Within HSE06, Si on Hf's site near the interface of monoclinic HfO2(001) on amorphous SiO2 (interface 2, 0.4 Å deep in monoclinic HfO2, 7 bonds to O) (remark: one site in one model; involves a charge at which the stack's own anions bond to each other; this method missed its lab check) is found to have a height of the +2/0 charge-state transition level above the valence band maximum of monoclinic HfO2 of 1.29 eV, an E_CBM(monoclinic HfO2) − ε(+2/0) of 4.40 eV, a defect level (+2/0) above E_V of a-SiO2 of 1.90 eV and an E_CBM(a-SiO2) − ε(+2/0) of 5.57 eV.